{"formula": "Pt", "sg": "Fm-3m", "case": "(001) surface, 11.7 Å film", "xc": "PBEsol", "density of states within about 0.2 eV of the Fermi level [states/eV per atom]": 1.806}